{"compound": "bare W(110) surface", "system": "surface W atom (bonded to 10 W, and to O of the adsorbate; 0.1 Å above the adsorbate-free surface's top heavy atom) beside reacted AlMe2(OiPr) (split into C4H10AlO (on W) and CH3 (on W)), surface concentration Γ = 0.88 nm⁻²", "method": "r2SCAN ΔSCF on r2SCAN+rVV10 geometries", "remark": "its lab check passed, but had no case like this; other products may be lower", "W 4f7/2 binding energy (referenced to the Fermi level, calibrated to one measured line) [eV]": 31.51, "XPS chemical shift of W 4f7/2 from the substrate component [eV]": 0.12, "ΔBE_initial(W 4f7/2) vs. substrate peak [eV]": 0.27, "final-state relaxation term in BE(W 4f7/2) − BE(substrate W 4f7/2) [eV]": -0.15}